Formula & Space group & System & Theory & Remark & Result \\
\hline
4H-carborundum & P6$_{3}$mc & substitutional boron on the carbon site, 4H polytype, charge +1, spin 1, on the quasi-cubic site of C, about Cs symmetry, nucleus: Si with 4 C at 1.88 to 1.90 Å, 4.77 Å from the atom with the most spin, mean of 2 alike & r2SCAN on HSE06 geometries & the ground state is unsure; the isotropic part lacks core polarization & A$_{iso}$(²⁹Si) 4.22 MHz; ²⁹Si dipolar hyperfine coupling T (A∥ = a$_{iso}$ + 2T) -1.56 MHz \\
gaseous SiCl2BrI & - & name: bromodichloroiodosilane & ωB97M-V without VV10//ωB97X-D3(BJ) & - & molecular dipole moment 0.41 D \\
H-terminated Si(100)-(2×1) (one H per dimer atom) & - & Cl atom (in Cl3Ge; bonded to Ge; one of 3 alike) of reacted GeCl4 (split into Cl3Ge (on Si) and Cl (on Si)), surface concentration Γ = 0.85 nm⁻² & PBEsol ΔSCF on r2SCAN+rVV10 geometries & its lab check passed, but had no case like this; other products may be lower & Cl 2p3/2 binding energy (referenced to the vacuum level of the adsorbate-free surface, calibrated to one measured line) 203.63 eV \\
an O vacancy with added N near the interface of amorphous Al2O3 on amorphous In3GaZn2O8 & - & 0.6 Å into the amorphous In3GaZn2O8 from interface 2 & DFT-r2SCAN & one site in one model; a metastable level in HSE06; the glass itself may hold the carrier; includes a wider rearrangement of the stack; the same calculation in HSE06 missed its lab check & (+3/+2) charge transition level above the VBM of amorphous In$_{3}$GaZn$_{2}$O$_{8}$ 0.73 eV; (+2/+1) charge transition level above the VBM of amorphous In$_{3}$GaZn$_{2}$O$_{8}$ 0.47 eV \\
purple gold & Fm$\bar{3}$m & - & RPBE & not checked against measurements & Schottky defect formation energy per formula unit, non-interacting defects 4.24 eV; energy to form two complementary antisites, unbound and far apart 2.33 eV; E$_{FP}$(Au) for a non-interacting vacancy and interstitial 3.14 eV; E$_{FP}$(Al) for a non-interacting vacancy and interstitial 2.61 eV \\
amorphous Si$_{2}$N$_{2}$O surface model with NH$_{2}$, OH and NH groups at respective areal densities of 1.7, 3.4 and 3.4 nm⁻² & - & reaction O-H* + SiCl4 → O-SiCl3* + HCl, 1.18 nm² surface unit cell & r2SCAN+rVV10 & one patch of a glass that a learned potential made; the slab has a lower form & Bader net atomic charge of the reacting O at the saddle point -1.57 e; Bader net atomic charge of the reacting H at the saddle point 0.65 e; Bader net atomic charge of the reacting Si at the saddle point 3.04 e; Bader net atomic charge of the reacting Cl at the saddle point -0.70 e \\
gaseous MoCl(NCMe)2⁻ & - & triplet, rearranged, anion of: bis(acetonitrile)chloromolybdenum & ωB97X-D3(BJ) & - & Hirshfeld charge of the molybdenum atom 0.48 e; Hirshfeld charge of the chlorine atom -0.48 e; Hirshfeld N$_{α}$ − N$_{β}$ for the Mo atom 2.12; Hirshfeld N$_{α}$ − N$_{β}$ for the Cl atom 0.05 \\
Al$_{0.75}$Sc$_{0.25}$N:B (8.33 cat%), layered hexagonal structure with the layers fixed flat & - & epitaxial constraint: wurtzite-phase (0001), biaxial strain +3%, single quasirandom configuration, Al$_{32}$Sc$_{12}$B$_{4}$N$_{48}$ & r2SCAN+rVV10 & - & volume/cation 20.79 Å^3; axial ratio 1.334; (σ$_{xx}$ + σ$_{yy}$)/2 with z along the plane normal, tensile positive -0.3 GPa \\
first transition state in the aqueous cleavage of the Si-O bond of Si(OH)2F-OSiH3 (a cluster model of SiO2) by acid hydrolysis with H3O⁺ & - & 3 further explicit waters, etchant at 1 mol/L, associative path; at this point: Si-O forms & B3LYP-D4/C-PCM & - & internuclear distance of the scissile Si–O bond to the leaving group 1.621 Å; abs(ν$_{imag}$) 141 cm⁻¹; internuclear distance of the nascent Si–O bond 2.255 Å; forming bond–leaving group bond angle 81 deg \\
Rh atom inserted into amorphous Ta$_{39}$Al$_{14}$N$_{47}$ & - & largest interstitial voids as initial sites, relaxed, arithmetic mean over sites & PBEsol on r2SCAN geometries & not checked against measurements; a learned potential made the glass & incorporation energy with respect to bulk Rh 0.63 eV \\
gas-phase dissociative electron attachment e⁻ + InMeI2 → InMeI⁻ + I & - & - & PBE0-D3(BJ)//ωB97X-D3(BJ) & not checked against measurements & thermochemical threshold at 0 K 0.69 eV \\
cyclo[CH(SiI$_{2}$)CHCHCHCH]* → cyclo[CH(SiI)CHCHCHCH]* + I* on the Si-terminated (111) surface of NiSi$_{2}$ & - & - & harmonic transition-state theory on r2SCAN+rVV10//rev-vdW-DF2 & the same calculation in rev-vdW-DF2 missed its lab check on barriers & log10 of the forward rate coefficient in s⁻¹ at 200 °C 6.9; log10 of the forward rate coefficient in s⁻¹ at 300 °C 7.9; log10 of the forward rate coefficient in s⁻¹ at 400 °C 8.7; log10 of the reverse rate coefficient in s⁻¹ per surface site at 300 °C, for unit coverages of the reacting species 7.2 \\
ferroelectric orthorhombic hafnium dioxide & - & vacancy on the hafnium sublattice, charge -3, spin 1/2, about C1 symmetry, nucleus: O with 2 Hf at 2.11 to 2.12 Å and 1 O at 2.20 Å, with the most spin & r2SCAN on HSE06 geometries & this charge is never the stable one; the electron may be partly the host's own; in a test radical the isotropic part was over 25% off the all-electron value & isotropic hyperfine parameter a for ¹⁷O -92.8 MHz; b(¹⁷O) in A∥ = a + 2b -118 MHz \\
gas-phase formation of MoOClF$_{3}$ and SiH$_{2}$ClF from MoOF$_{4}$ and SiH$_{2}$Cl$_{2}$ via ligand exchange & - & - & transition-state theory with Eckart tunneling on ωB97M-V//ωB97X-D3(BJ) & not checked against measurements & common logarithm of the high-pressure limiting rate coefficient in cm³ molecule⁻¹ s⁻¹ at 100 °C -21.8; common logarithm of the high-pressure limiting rate coefficient in cm³ molecule⁻¹ s⁻¹ at 200 °C -20.2; common logarithm of the high-pressure limiting rate coefficient in cm³ molecule⁻¹ s⁻¹ at 300 °C -19.2; common logarithm of the high-pressure limiting rate coefficient in cm³ molecule⁻¹ s⁻¹ at 400 °C -18.4 \\
an isolated pair of neutral Br and Y atoms & - & lowest electronic state found, classical scattering by the repulsive part of the potential, by centre-of-mass energy & scalar-relativistic PBE0 & not checked against measurements & transport cross section at 100 eV 4.92 Å²; transport cross section at 300 eV 2.95 Å²; transport cross section at 1000 eV 1.53 Å²; transport cross section at 3000 eV 0.807 Å² \\
adlayer of acac on Sc/Si-terminated ScSi(010) (axes c < a < b) & - & 1.16 nm² cell, acac: acetylacetonate & RPBE//rev-vdW-DF2 & not checked against measurements; lies above a mixture of thinner and denser layers in rev-vdW-DF2 & mean formation energy per adsorbate at 1.7 per nm², referenced to CH$_{4}$(g), H$_{2}$O(g) and H$_{2}$(g) 3.91 eV \\
dititanium nitride & P4$_{2}$/mnm & ruthenium diffusing by the vacancy mechanism, substituting for Ti, as a complex with a vacant Ti site & DFT-r2SCAN & not checked against measurements & solute–vacancy binding energy (positive = attractive) 0.48 eV \\
Cu & Fm-3m & C-F pair (interstitial C and F on Cu's site), 108-site supercell & PBEsol on rescaled r2SCAN geometries & not checked against measurements & E$_{bind}$ for the most energetically favourable geometry found (positive if bound) 0.209 eV \\
pristine Mo(110) & - & MoCl5 adsorbed on a full inhibitor layer of 1,2,4-triazole (bound by triazole → C2H3N3*; 2.6 per nm²), 1.54 nm² surface unit cell & optB88-vdW//r2SCAN+rVV10 & not checked against measurements & molecular ΔE$_{ads}$ (negative for binding) -2.24 eV \\
Cl-covered α-cristobalite SiO$_{2}$(101) (Cl coverage 4.9 nm⁻²) & - & aniline adsorbed, 1.63 nm² surface unit cell & transition-state theory on optB88-vdW//r2SCAN+rVV10 & not checked against measurements & log10[k$_{des}$,mol (s⁻¹)] at 150 °C 11.1; log10[k$_{des}$,mol (s⁻¹)] at 250 °C 12.1; log10[k$_{des}$,mol (s⁻¹)] at 350 °C 12.8 \\
elementary step cyclo[CCHCH(O)CHCHCH]* → cyclo[CCCH(O)CHCHCH]* + H* on the Ir(211) surface & - & - & r2SCAN+rVV10//rev-vdW-DF2 & the same calculation in rev-vdW-DF2 missed its lab check & activation energy from the adsorbed reactant 0.34 eV \\
gas-phase reaction Ru(C2H5)Cp(CO)2 + cyclo[NHSiH2NHSiH2] → Ru(cyclo[NSiH2NHSiH2])Cp(CO)2 + C2H6 & - & second reactant: a molecular model of a silazane ring of two Si; surface modeled: silicon nitride & ωB97M-V//ωB97X-D3(BJ) & not checked against measurements; a structure keeps a stray imaginary mode & activation enthalpy at 298 K relative to the separated reactants on the singlet surface 226.3 kJ mol⁻¹ \\
GaN:Sc (29.2 cat%), layered hexagonal structure with the layers fixed flat & - & fully relaxed, single Ga$_{34}$Sc$_{14}$N$_{48}$ SQS & r2SCAN+rVV10 & - & Bader charge of Ga (average) 1.68 e; Bader charge of Sc (average) 1.90 e; Bader charge of N (average) -1.74 e \\
single-layer CuInP$_{2}$S$_{6}$ with the CuInP$_{2}$S$_{6}$ structure & - & with +4% strain applied biaxially, initialized polar and then relaxed, upward dipole & DFT-PBEsol & the same calculation in r2SCAN+rVV10 missed its lab check & height of the mobile cation above the layer's middle 1.358 Å \\